{"compound": "amorphous Ga-Zn oxide (Ga:Zn = 5:1)", "system": "O atom (neighbours Ga at 1.85 Å (which has 4 O), Ga at 1.92 Å (5 O), Zn at 2.02 Å (4 O)), defect-free, quenched sample 8, 1 eV broadening, energy scale calibrated to ZnO's measured peak", "method": "r2SCAN with a full core hole", "remark": "such values missed their lab check; a learned potential made the glass", "onset of the O K-edge absorption (where the cross-section reaches 0.25 Mb) [eV]": 532.65, "centroid of the O K-edge absorption (over 528 to 548 eV) [eV]": 538.61, "peak energy of the O K-edge absorption (1st of 2 peaks) [eV]": 534.4, "peak energy of the O K-edge absorption (2nd of 2 peaks) [eV]": 538.7}
{"compound": "Si2N2O", "space_group": "Cmc21", "system": "Ni on Si's site, charge -1, spin 3/2, about C1 symmetry", "method": "r2SCAN on HSE06 geometries", "net spin on all the N atoms [electrons]": 0.73, "net spin on all the Ni atoms [electrons]": 1.95, "net spin on all the O atoms [electrons]": 0.24, "net spin on all the Si atoms [electrons]": 0.08}
{"compound": "Σ19 (331)[1-10] symmetric tilt grain boundary in fcc Ir", "system": "laterally clamped tension normal to the boundary at 0 K, bicrystal with 28 sites, least width 2.7 Å, boundary spacing 13 Å, 450 eV energy cutoff, clean bicrystal length as gauge length, tension counted positive", "method": "r²SCAN", "remark": "not fully relaxed", "normal stress (at 12.75% strain) [GPa]": 22.7, "normal stress (at 13.5% strain) [GPa]": 20.8, "normal stress (at 15% strain) [GPa]": 21.0}
{"compound": "SiHCl3 adsorbed on hydroxylated β-Ga2O3(010), with 5.8 terminal OH and 5.8 bridging OH per nm²", "system": "coverage 0.73 per nm², intact", "method": "RPBE-D3//r2SCAN+rVV10", "remark": "not checked against measurements; at best metastable, as a reacted form is lower in r2SCAN+rVV10; a bond of the surface opens", "adsorption energy (negative if bound) [eV]": -0.89}
{"compound": "surface reaction CH3N(CH2)CHCH(O)N(CH3)CH3_ads → CH3N(CH)CHCH(O)N(CH3)CH3_ads + H_ads on single-crystal Co(0001)", "method": "harmonic transition-state theory on RPBE//rev-vdW-DF2", "log10 of the forward rate constant in s⁻¹ (200 °C)": 9.4, "log10 of the forward rate constant in s⁻¹ (300 °C)": 10.1, "log10 of the forward rate constant in s⁻¹ (400 °C)": 10.5, "log10 of the backward rate constant in s⁻¹ (300 °C, per site at unit coverages)": 7.5}
{"compound": "rutile SnO2", "space_group": "P42/mnm", "system": "Re on Sn's site, net spin 2 μB at charge +1 and 3 μB at charge 0", "method": "DD-r2SCAN", "transition level above valence band (+1/0) [eV]": 2.83, "transition level below conduction band (+1/0) [eV]": 1.16}
{"compound": "N on O's site with added H near the interface of amorphous Al2O3 on amorphous In3GaZn2O8", "system": "2.4 Å into the amorphous In3GaZn2O8 from interface 1", "method": "HSE06", "remark": "one site in one model; the passivant doesn't stay bonded at the defect; its depth differs with its charge", "net spin moment (charge state +5) [μB]": 1, "largest Hirshfeld spin of one atom, on N (charge state +5) [μB]": 0.60}
{"compound": "gallium nitride", "system": "defect pair of a vacancy on the gallium sublattice and a sulfur dopant on a nitrogen site, total magnetization (μB): 2 for q = 0, 1 for q = -1", "method": "r²SCAN", "remark": "such values missed their lab check", "relaxation energy (charge 0, from the geometry of charge -1) [eV]": 0.40, "Huang Rhys factor (charge 0, from the geometry of charge -1)": 8.8, "effective phonon energy (charge 0, along the 0/-1 configuration coordinate) [meV]": 35, "relaxation energy (charge -1, from the geometry of charge 0) [eV]": 0.42, "Huang Rhys factor (charge -1, from the geometry of charge 0)": 8.9, "effective phonon energy (charge -1, along the 0/-1 configuration coordinate) [meV]": 38}
{"compound": "amorphous In-Zn mixed oxide with a molar In-to-Zn ratio of 1:1", "system": "Zn atom (bonded to 4 O; 3.28 Å from the defect) at an O vacancy holding two H (charge +2; as one H on metal and a hydroxyl; the missing O was bonded to 3 In; nearest metals In at 1.9 Å, In at 2.3 Å, In at 2.7 Å, Zn at 3.3 Å and Zn at 3.4 Å)", "method": "LAK on r2SCAN geometries", "remark": "such values missed their lab check; a learned potential made the glass; includes a lasting rearrangement of the glass", "quadrupole coupling C_Q of ⁶⁷Zn [MHz]": 32.3}
{"compound": "β-silicon nitride", "system": "silver dopant on a silicon site, charge +1, spin 2, about Cs symmetry, nucleus: Si with 4 N at 1.71 to 1.76 Å, 1.76 Å from the atom with the most spin, the higher in axial coupling's size of 2 such", "method": "r2SCAN on HSE06 geometries", "remark": "the ground state is unsure", "net spin on the atom (in its Voronoi cell) [electrons]": 0.004}
{"compound": "m-zirconia", "system": "potassium dopant on a zirconium site", "method": "r²SCAN", "displacement of the K atom from the lattice site (charge +1) [Å]": 0.71}
{"compound": "tetragonal PbTiO3", "space_group": "P4mm", "system": "interstitial Cl", "method": "HSE06", "remark": "a lower state may be missing; the guest may have taken a host atom's site; a charge may not be stable; the host's gap is unsure; this method missed its lab check", "transition level above valence band (+3/+1) [eV]": 0.05, "transition level below conduction band (+3/+1) [eV]": 3.07}
{"compound": "α-quartz silica", "space_group": "P3_221, No. 154", "system": "defect pair of a hafnium dopant on a silicon site and a carbon dopant on a silicon site, charge +1, spin 1/2, about C1 symmetry, nucleus: C with 3 O at 1.25 to 1.30 Å, part of the defect, 2.6 Å from the atom with the most spin", "method": "r2SCAN on HSE06 geometries", "net spin on the atom (in its Voronoi cell) [electrons]": 0.001}
{"compound": "reaction MoCp(CO)2(NO)* → MoCp(CO)2* + NO* on Mo(110) precovered with 9.1 NH per nm²", "system": "cell cross-section 1.75 nm^2", "method": "optB88-vdW//rev-vdW-DF2", "remark": "the same calculation in rev-vdW-DF2 missed its lab check on clean surfaces' barriers; the layer has a lower arrangement that the search missed; the layer rearranges into a higher form than its reference, and a lower one may exist", "activation barrier from the adsorbed reactant [eV]": 0.93, "energy of the transition state relative to the gas-phase reactant [eV]": -4.08, "energy of the transition state less that on the clean surface, both relative to the gas [eV]": 1.35}
{"compound": "a free-standing (111) film of 6 cation layers cut from polar orthorhombic (Pca21) ZrO2", "system": "polar axis c, 1×2 cell, with 2 × (OH⁻ added on the positive face and H⁺ added on the negative face), doped with 2 Y for Zr and 1 O vacancy per 92 Å² cell, dopants in the middle layers", "method": "r2SCAN on r2SCAN+rVV10 geometries", "remark": "not checked against measurements", "solution energy (taking up bixbyite Y2O3 and giving off monoclinic ZrO2) [eV per Y]": 0.515}
{"compound": "bare Ge(100), with buckled dimers (p(2×2))", "system": "surface Ge atom (bonded to H and 3 Ge; 0.4 Å below the adsorbate-free surface's top heavy atom) beside the adsorbed product of the step H2S → SH* + H* (H2S dissociates at a bond to H), coverage 0.78 per nm²", "method": "r2SCAN on r2SCAN+rVV10 geometries", "remark": "the product may have lower forms", "Bader charge of Ge (ground state) [e]": 0.32, "Bader charge of Ge (with the core hole, counting its charge) [e]": 0.02}
{"compound": "C", "space_group": "Fd-3m", "system": "Al on C's site next to Si on C's site, in its lowest form at each charge", "method": "HSE06", "lowest principal value of the elastic dipole (positive if it expands the crystal) (charge +1, Fermi level at the valence band top) [eV]": 14.3, "middle principal value of the elastic dipole (positive if it expands the crystal) (charge +1, Fermi level at the valence band top) [eV]": 59.3, "highest principal value of the elastic dipole (positive if it expands the crystal) (charge +1, Fermi level at the valence band top) [eV]": 59.3}
{"compound": "rutile titanium dioxide", "space_group": "P4_2/mnm, No. 136", "system": "aluminum dopant on a titanium site, total magnetization (μB): 1 for q = 0, 0 for q = -1", "method": "HSE06 + one-dimensional multiphonon theory", "remark": "depends on the cell's size; other routes probably dominate; such values missed their lab check badly, and real capture can be far faster", "direct multiphonon capture cross-section at 300 K (electron capture at charge 0) [cm²]": 1e-24, "direct multiphonon capture cross-section at 450 K (electron capture at charge 0) [cm²]": 8.5e-24, "direct multiphonon capture coefficient at 300 K (electron capture at charge 0) [cm³/s]": 1.2e-17}
{"compound": "polar orthorhombic (Pca21) HfO2 with Ce on 12.5% of the cation sites", "system": "(001) film at 0% biaxial strain, one quasi-random Hf28Ce4O64 cell, uniform polarization reversal through the tetragonal structure", "method": "r²SCAN", "remark": "not checked against measurements", "switching barrier [meV per formula unit]": 63.1, "energy of the reversed state relative to the start, with the dopants left in place [meV per formula unit]": 3.6, "spontaneous polarization (half the charge switched along c) [μC/cm²]": 46.7}
{"compound": "zinc-blende GaP", "space_group": "F-43m", "system": "Mg on Ga's site next to O on P's site, charge 0, C3v symmetry, local vibrational mode: the 2nd highest of 2, 2-fold degenerate, in a phonon gap", "method": "r²SCAN", "remark": "the cell may be too small", "share of the mode's kinetic energy (on the defect's O)": 0.59, "share of the mode's kinetic energy (on the defect's Mg)": 0.02}
{"compound": "initially clean W(110) with 14.2 Cl atoms added per nm²", "system": "recoil ejection of Cl from the surface, outward normal impulse on an outermost chlorine atom bound to 1 surface tungsten atom, 0.85 nm² simulation cell at 0 K", "method": "PBEsol on r2SCAN geometries", "remark": "the same calculation in r2SCAN missed its lab check on differences between elements' cohesive energies", "frozen-atom removal energy (to take neutral Cl far away with every atom frozen) [eV]": 4.46}
{"compound": "amorphous In-Zn oxide (In:Zn = 1:2)", "system": "O atom (bonded to 2 In and 2 Zn; to 3 In and 1 Zn without the defect; 2.25 Å from the defect) at an O vacancy holding one H (charge +1; as H on metal; the missing O was bonded to 1 In and 3 Zn; nearest metals Zn at 1.7 Å, Zn at 2.0 Å, Zn at 2.3 Å, In at 2.8 Å and In at 3.1 Å)", "method": "r²SCAN", "remark": "such values missed their lab check; a learned potential made the glass; includes a lasting rearrangement of the glass; the sign means little, as η is near 1", "quadrupole coupling C_Q of ¹⁷O [MHz]": -2.33, "field-gradient asymmetry η": 0.92}
{"compound": "antiparallel PtS2 bilayer undergoing an interlayer translation from the AbC AcB to the AbC BaC registry", "system": "ε_xx = ε_yy = +2%, atomic planes listed from the bottom, A/B/C for anions and a/b/c for cations", "method": "rev-vdW-DF2", "remark": "not checked against measurements; this method probably binds layers somewhat too strongly", "interlayer binding energy [meV/Å²]": 21.22, "sliding barrier [meV per unit cell]": 27.53, "sliding barrier per area [meV/Å²]": 2.429}
{"compound": "magnesium oxide", "system": "defect pair of a scandium dopant on a magnesium site and a fluorine dopant on an oxygen site, energetically preferred configuration in each charge state", "method": "HSE06", "remark": "the pair may not be bound; not checked against measurements", "change in formation energy at a hydrostatic volume change of -1.5% (charge +2, Fermi level at the valence band top) [meV]": 132, "change in formation energy at a hydrostatic volume change of +1.5% (charge +2, Fermi level at the valence band top) [meV]": -128, "change in formation energy at -2% biaxial strain in the (001) plane in the most favourable orientation (charge +2, Fermi level at the valence band top) [meV]": 346, "change in formation energy at +2% biaxial strain in the (001) plane in the most favourable orientation (charge +2, Fermi level at the valence band top) [meV]": -176, "change in formation energy at -1% strain under uniaxial stress along [110] in the most favourable orientation (charge +2, Fermi level at the valence band top) [meV]": 121, "change in formation energy at +1% strain under uniaxial stress along [110] in the most favourable orientation (charge +2, Fermi level at the valence band top) [meV]": 34}
{"compound": "amorphous In-Ga oxide (In:Ga = 1:2)", "system": "Ga atom (bonded to 5 O at 1.87 to 2.10 Å), defect-free, quenched sample 7", "method": "r2SCAN with semicore states", "remark": "such values missed their lab check; a learned potential made the glass", "quadrupole coupling C_Q of ⁷¹Ga [MHz]": -22.2}
{"compound": "bare NiAl(110)", "system": "ordered monolayer of the thiol C8H18S (R-SH → RS* + ½ H2, R = octyl), 3.46 molecules per nm², 2 per cell", "method": "r2SCAN+rVV10 on rev-vdW-DF2 geometries", "remark": "this kind of calculation missed its lab check; such changes were mostly too negative", "change in work function on coating [eV]": -1.17}
{"compound": "Zn_Hf near the a-HfO2/a-InGaZn4O7 interface", "system": "7-coordinated site (all O) in amorphous HfO2, 1.0 Å away from interface 2", "method": "HSE06", "remark": "one site in one model", "net spin moment (charge state +1) [μB]": 1, "length of the Zn atom's shortest bond, to O (charge state +1) [Å]": 1.992, "intrinsic atomic orbital (IAO) charge of the Zn atom (charge state +1) [e]": 1.51, "largest Hirshfeld spin of one atom, on O (charge state +1) [μB]": 0.45}
{"compound": "O vacancy near the interface of SiO2 with the polar basal-plane faces of 4H-SiC, model 3", "system": "0.6 Å into the amorphous SiO2 from interface 2, the C face, (000-1), of 4H-SiC against SiO2, total charge 0, reaction: Si-C + HF → Si-F + H-C", "method": "r²SCAN", "remark": "one path at one site in one model; may include a change elsewhere in the stack; only H's modes are counted, with one too many at the saddle; not checked against measurements", "zero-point correction to the forward barrier (with hydrogen) [eV]": -0.132, "zero-point correction to the forward barrier (with deuterium) [eV]": -0.093, "zero-point correction to the reverse barrier (with hydrogen) [eV]": -0.136, "zero-point correction to the reverse barrier (with deuterium) [eV]": -0.096, "zero-point correction to the reaction energy (with hydrogen) [eV]": 0.004, "zero-point correction to the reaction energy (with deuterium) [eV]": 0.003}
{"compound": "α-alumina", "space_group": "R-3c, No. 167", "system": "interstitial silver, 0 charge state, S = 1/2, symmetry close to C3", "method": "PBEsol on HSE06 geometries", "remark": "this charge is never the stable one", "net spin on all the Ag atoms [electrons]": 0.17, "net spin on all the Al atoms [electrons]": 0.32, "net spin on all the O atoms [electrons]": 0.51}
{"compound": "aqueous-phase scission of the indium–nitrogen bond in In(OH)2(H2O)-NHIn(OH)2(H2O) (a molecular model for InN) by the OH⁻ ion", "system": "explicit solvation by 3 extra waters, 1 molar etchant, hydrolytic mechanism", "method": "ωB97M-V/C-PCM//B3LYP-D4", "remark": "this method missed its lab check; the change with temperature is unreliable; the metal has fewer neighbors than in many solids, so may react far more easily than its film; the metal may hold too few waters; ωB97M-V's barriers on metals are below measured ones; forms with a further bridge, which can be much lower, were left out", "log10 of the Eyring rate per bond in s⁻¹ (80 °C, 1 mol/L of etchant)": 4.3}
{"compound": "O vacancy with added N near the amorphous Hf0.5Zr0.5O2/amorphous SiO2 interface", "system": "1.2 Å into the a-Hf0.5Zr0.5O2 from interface 1", "method": "HSE06", "remark": "one site in one model; the defect moves or rebonds away from this site; its depth differs with its charge; this method missed its lab check", "isotropic N-14 hyperfine coupling of the atom with the most spin (charge state +2) [MHz]": 22.0}
{"compound": "amorphous In-Ga-Zn oxide (In:Ga:Zn = 2:1:2)", "system": "O atom (bonded to 2 In and 1 Ga; 3.09 Å from the defect) at an O vacancy (charge +2; the missing O was bonded to 2 In and 1 Ga; nearest metals Ga at 2.0 Å, In at 2.4 Å, In at 2.4 Å, Zn at 3.1 Å and Ga at 3.3 Å)", "method": "HSE06 on r2SCAN geometries", "remark": "such values missed their lab check; a learned potential made the glass", "quadrupole coupling C_Q of ¹⁷O [MHz]": 5.36}